Simulation summary

AlB5N6 in P-6m2 was studied in PBE+D3(BJ), where its volume per atom equals 10.2 Å³ per atom. Within SevenNet-l3i5+D3(BJ) (machine-learned potential), β-tin nitride (-1.5% [0001] uniaxial strain) is found to have a volume per atom of 16.9 Å³ per atom. AlCuAuNi in F-43m was studied in r2SCAN+rVV10, where its density of electronic states g(E) within roughly 0.2 eV on either side of the Fermi level equals 0.420 states/eV per atom and its avg. Fermi velocity vF equals 8.181 10⁵ m/s. Within r²SCAN, WO3 in Cmcm (+3.6% uniaxial strain along [001], other dimensions held) is found to have a mean nearest-neighbor separation of 1.833 Å, a distance from tungsten to the closest atom in its first coordination shell of 1.793 Å and a maximum first-shell W–neighbour separation r_max of 2.094 Å. Within PBE+D3(BJ), ZnHgS2 in P3m1 ((10-10) plane strained biaxially by -0.5%) is found to have a lowest q = 0 optical phonon frequency ν_opt (minus sign if imaginary) of 27.38 1/cm. Within PBEsol, Ga4Cu4NiIr in P4mm (-2.25% [001] uniaxial strain) is found to have a mean ε_trans of 1.088 %. Within EAM (force field), 2H-gold ((11-20) plane strained biaxially by +1%) (remark: without LO-TO splitting) is found to have a highest Γ-point phonon frequency of 121 1/cm. Within AM05, NbVLi2O6 in Amm2 is found to have a volume per atom of 13.3 Å³ per atom.